Computed values

Ti2V4O9 (#165), temperature: 300, mass of: Ti, mass: 178.5 by Boltzmann equation in the hybrid HSE06, with Ti's mass set to 178.5 (remark: without scattering by spins) → average lattice thermal conductivity at room temperature from the Boltzmann transport equation (HSE06, mass of one element changed) 9.75 W m⁻¹ K⁻¹, largest eigenvalue of the κl tensor at room temperature (Peierls–Boltzmann equation, HSE06, mass of one species rescaled) 10.04 W m⁻¹ K⁻¹, phonon thermal conductivity κph in the lowest-κ direction at room temperature, from the Boltzmann equation with the HSE06 hybrid functional and a modified mass for one element 9.16 W m⁻¹ K⁻¹, κL,max/κL,min at room temperature (HSE06 phonon BTE, mass of one element altered) 1.10, HSE06-BTE mean phonon thermal conductivity κph at room temperature with no isotope disorder and the mass of one element substituted 9.92 W m⁻¹ K⁻¹, HSE06 phonon BTE thermal conductivity in the a direction at room temperature with a modified mass for one atomic species 10.04 W m⁻¹ K⁻¹
La2ZrO5 (#62), temperature: 300, mass of: Zr, mass: 47.9 by Boltzmann equation in the hybrid HSE06, with Zr's mass set to 47.9 → average lattice thermal conductivity at room temperature from the Boltzmann transport equation (HSE06, mass of one element changed) 4.53 W m⁻¹ K⁻¹, largest eigenvalue of the κl tensor at room temperature (Peierls–Boltzmann equation, HSE06, mass of one species rescaled) 6.69 W m⁻¹ K⁻¹, phonon thermal conductivity κph in the lowest-κ direction at room temperature, from the Boltzmann equation with the HSE06 hybrid functional and a modified mass for one element 3.39 W m⁻¹ K⁻¹, κL,max/κL,min at room temperature (HSE06 phonon BTE, mass of one element altered) 1.97, HSE06-BTE mean phonon thermal conductivity κph at room temperature with no isotope disorder and the mass of one element substituted 4.54 W m⁻¹ K⁻¹, average phonon linewidth-to-frequency ratio at room temperature from the HSE06 Boltzmann transport equation with the mass of one element altered 2.59 %
Zr3Al3N (#227), temperature: 300, mass of: Zr, mass: 178.5 by Boltzmann equation in the hybrid HSE06, with Zr's mass set to 178.5 (remark: without scattering by electrons; metallic, and in good metals electrons carry most of the heat; the lattice part leaves out scattering by electrons, so may be too high) → average lattice thermal conductivity at room temperature from the Boltzmann transport equation (HSE06, mass of one element changed) 5.70 W m⁻¹ K⁻¹, largest eigenvalue of the κl tensor at room temperature (Peierls–Boltzmann equation, HSE06, mass of one species rescaled) 5.70 W m⁻¹ K⁻¹, phonon thermal conductivity κph in the lowest-κ direction at room temperature, from the Boltzmann equation with the HSE06 hybrid functional and a modified mass for one element 5.70 W m⁻¹ K⁻¹, κL,max/κL,min at room temperature (HSE06 phonon BTE, mass of one element altered) 1.00, HSE06-BTE mean phonon thermal conductivity κph at room temperature with no isotope disorder and the mass of one element substituted 5.97 W m⁻¹ K⁻¹, HSE06 phonon BTE thermal conductivity in the a direction at room temperature with a modified mass for one atomic species 5.70 W m⁻¹ K⁻¹
EuGd2Te4 (#10), temperature: 300, mass of: Eu, mass: 40.1 by Boltzmann equation in the hybrid HSE06, with Eu's mass set to 40.1 (remark: without scattering by spins) → average lattice thermal conductivity at room temperature from the Boltzmann transport equation (HSE06, mass of one element changed) 2.52 W m⁻¹ K⁻¹, largest eigenvalue of the κl tensor at room temperature (Peierls–Boltzmann equation, HSE06, mass of one species rescaled) 3.34 W m⁻¹ K⁻¹, phonon thermal conductivity κph in the lowest-κ direction at room temperature, from the Boltzmann equation with the HSE06 hybrid functional and a modified mass for one element 1.54 W m⁻¹ K⁻¹, κL,max/κL,min at room temperature (HSE06 phonon BTE, mass of one element altered) 2.17, HSE06-BTE mean phonon thermal conductivity κph at room temperature with no isotope disorder and the mass of one element substituted 2.56 W m⁻¹ K⁻¹, HSE06 phonon BTE thermal conductivity in the a direction at room temperature with a modified mass for one atomic species 2.56 W m⁻¹ K⁻¹
MgCdGe2P4 (#82), temperature: 300, mass of: Mg, mass: 112.4 by Boltzmann equation in the hybrid HSE06, with Mg's mass set to 112.4 → average lattice thermal conductivity at room temperature from the Boltzmann transport equation (HSE06, mass of one element changed) 16.57 W m⁻¹ K⁻¹, largest eigenvalue of the κl tensor at room temperature (Peierls–Boltzmann equation, HSE06, mass of one species rescaled) 16.69 W m⁻¹ K⁻¹, phonon thermal conductivity κph in the lowest-κ direction at room temperature, from the Boltzmann equation with the HSE06 hybrid functional and a modified mass for one element 16.32 W m⁻¹ K⁻¹, κL,max/κL,min at room temperature (HSE06 phonon BTE, mass of one element altered) 1.02, HSE06-BTE mean phonon thermal conductivity κph at room temperature with no isotope disorder and the mass of one element substituted 17.59 W m⁻¹ K⁻¹, average phonon linewidth-to-frequency ratio at room temperature from the HSE06 Boltzmann transport equation with the mass of one element altered 0.67 %
ilmenite-type manganese metagermanate (#148), temperature: 300, mass of: Ge, mass: 47.9 by Boltzmann equation in the hybrid HSE06, with Ge's mass set to 47.9 (remark: without scattering by spins) → average lattice thermal conductivity at room temperature from the Boltzmann transport equation (HSE06, mass of one element changed) 10.20 W m⁻¹ K⁻¹, largest eigenvalue of the κl tensor at room temperature (Peierls–Boltzmann equation, HSE06, mass of one species rescaled) 11.28 W m⁻¹ K⁻¹, phonon thermal conductivity κph in the lowest-κ direction at room temperature, from the Boltzmann equation with the HSE06 hybrid functional and a modified mass for one element 8.02 W m⁻¹ K⁻¹, κL,max/κL,min at room temperature (HSE06 phonon BTE, mass of one element altered) 1.41, HSE06-BTE mean phonon thermal conductivity κph at room temperature with no isotope disorder and the mass of one element substituted 10.24 W m⁻¹ K⁻¹, HSE06 phonon BTE thermal conductivity in the a direction at room temperature with a modified mass for one atomic species 11.28 W m⁻¹ K⁻¹
Ba2Ta2O7 (Cmcm), temperature: 300, mass of: Ba, mass: 27.0 by Boltzmann equation in the hybrid HSE06, with Ba's mass set to 27 → average lattice thermal conductivity at room temperature from the Boltzmann transport equation (HSE06, mass of one element changed) 3.86 W m⁻¹ K⁻¹, HSE06-BTE mean phonon thermal conductivity κph at room temperature with no isotope disorder and the mass of one element substituted 3.86 W m⁻¹ K⁻¹, average phonon linewidth-to-frequency ratio at room temperature from the HSE06 Boltzmann transport equation with the mass of one element altered 2.78 %, relative coherence contribution to the lattice thermal conductivity at room temperature (BTE, HSE06, mass of one element modified) 14.80 %, four-phonon scattering fraction for heat-carrying phonons at room temperature (BTE, HSE06, one element's mass changed) 8.6 %, MFP above which phonons carry half of the heat at room temperature (HSE06 Boltzmann transport, mass of one element altered) 9.0 nm
RbLiSe (#129), temperature: 300, mass of: Li, mass: 28.0 by Boltzmann equation in the hybrid HSE06, with Li's mass set to 28 → average lattice thermal conductivity at room temperature from the Boltzmann transport equation (HSE06, mass of one element changed) 1.37 W m⁻¹ K⁻¹, largest eigenvalue of the κl tensor at room temperature (Peierls–Boltzmann equation, HSE06, mass of one species rescaled) 1.62 W m⁻¹ K⁻¹, phonon thermal conductivity κph in the lowest-κ direction at room temperature, from the Boltzmann equation with the HSE06 hybrid functional and a modified mass for one element 0.88 W m⁻¹ K⁻¹, κL,max/κL,min at room temperature (HSE06 phonon BTE, mass of one element altered) 1.84, HSE06-BTE mean phonon thermal conductivity κph at room temperature with no isotope disorder and the mass of one element substituted 1.39 W m⁻¹ K⁻¹, average phonon linewidth-to-frequency ratio at room temperature from the HSE06 Boltzmann transport equation with the mass of one element altered 3.19 %
Ca4PdO6 (#167), temperature: 300, mass of: Ca, mass: 87.6 by Boltzmann equation in the hybrid HSE06, with Ca's mass set to 87.6 → average lattice thermal conductivity at room temperature from the Boltzmann transport equation (HSE06, mass of one element changed) 3.08 W m⁻¹ K⁻¹, largest eigenvalue of the κl tensor at room temperature (Peierls–Boltzmann equation, HSE06, mass of one species rescaled) 4.02 W m⁻¹ K⁻¹, phonon thermal conductivity κph in the lowest-κ direction at room temperature, from the Boltzmann equation with the HSE06 hybrid functional and a modified mass for one element 2.61 W m⁻¹ K⁻¹, κL,max/κL,min at room temperature (HSE06 phonon BTE, mass of one element altered) 1.54, HSE06-BTE mean phonon thermal conductivity κph at room temperature with no isotope disorder and the mass of one element substituted 3.10 W m⁻¹ K⁻¹, average phonon linewidth-to-frequency ratio at room temperature from the HSE06 Boltzmann transport equation with the mass of one element altered 2.47 %
In4SnO8 (#12), temperature: 300, mass of: In, mass: 27.0 by Boltzmann equation in the hybrid HSE06, with In's mass set to 27 → average lattice thermal conductivity at room temperature from the Boltzmann transport equation (HSE06, mass of one element changed) 11.36 W m⁻¹ K⁻¹, largest eigenvalue of the κl tensor at room temperature (Peierls–Boltzmann equation, HSE06, mass of one species rescaled) 19.68 W m⁻¹ K⁻¹, phonon thermal conductivity κph in the lowest-κ direction at room temperature, from the Boltzmann equation with the HSE06 hybrid functional and a modified mass for one element 6.32 W m⁻¹ K⁻¹, κL,max/κL,min at room temperature (HSE06 phonon BTE, mass of one element altered) 3.11, HSE06-BTE mean phonon thermal conductivity κph at room temperature with no isotope disorder and the mass of one element substituted 11.43 W m⁻¹ K⁻¹, average phonon linewidth-to-frequency ratio at room temperature from the HSE06 Boltzmann transport equation with the mass of one element altered 1.47 %
hafnon (hafnium silicate), temperature: 300, grain: 20, mass of: Hf, mass: 28.1 by Boltzmann equation in the hybrid HSE06, with Hf's mass set to 28.1 → average lattice thermal conductivity at room temperature from the Boltzmann transport equation (HSE06, mass of one element changed) 31.66 W m⁻¹ K⁻¹, largest eigenvalue of the κl tensor at room temperature (Peierls–Boltzmann equation, HSE06, mass of one species rescaled) 37.13 W m⁻¹ K⁻¹, phonon thermal conductivity κph in the lowest-κ direction at room temperature, from the Boltzmann equation with the HSE06 hybrid functional and a modified mass for one element 28.92 W m⁻¹ K⁻¹, κL,max/κL,min at room temperature (HSE06 phonon BTE, mass of one element altered) 1.28, HSE06-BTE mean phonon thermal conductivity κph at room temperature with no isotope disorder and the mass of one element substituted 31.83 W m⁻¹ K⁻¹, average phonon linewidth-to-frequency ratio at room temperature from the HSE06 Boltzmann transport equation with the mass of one element altered 0.75 %
PbGe(BO3)2 (#148), temperature: 300, mass of: Pb, mass: 87.6 by Boltzmann equation in the hybrid HSE06, with Pb's mass set to 87.6 → average lattice thermal conductivity at room temperature from the Boltzmann transport equation (HSE06, mass of one element changed) 5.64 W m⁻¹ K⁻¹, largest eigenvalue of the κl tensor at room temperature (Peierls–Boltzmann equation, HSE06, mass of one species rescaled) 6.78 W m⁻¹ K⁻¹, phonon thermal conductivity κph in the lowest-κ direction at room temperature, from the Boltzmann equation with the HSE06 hybrid functional and a modified mass for one element 3.36 W m⁻¹ K⁻¹, κL,max/κL,min at room temperature (HSE06 phonon BTE, mass of one element altered) 2.02, HSE06-BTE mean phonon thermal conductivity κph at room temperature with no isotope disorder and the mass of one element substituted 5.71 W m⁻¹ K⁻¹, average phonon linewidth-to-frequency ratio at room temperature from the HSE06 Boltzmann transport equation with the mass of one element altered 1.88 %